DFT results

compound & symmetry & method & formation enthalpy [eV/atom] & experimental value \\
\hline
SiO2 & P6/mcc & r²SCAN & -2.99 & SiO2 (phase not stated): formation enthalpy -910.7 kJ/mol (298 K) \\